Ti3CrSe6S2 (P-3m1) by r²SCAN+rVV10 → swelling on filling with Mg 13.0 %, mean voltage on filling with Mg 0.96 V, mean binding energy of Mg in the voids 1.91 eV, energy above rivals once filled with Mg 113 meV per atom, capacity on filling it with Mg 137 mAh/g, Mg atoms taken up per formula unit 2